Computed values

Ti2Nb (P-3m1) was studied in PBE, where its a-axis length equals 2.910 Å, its c-axis lattice parameter equals 14.52 Å, its ρ_calc equals 5.883 g/cc and its mean nearest-neighbour distance equals 2.872 Å.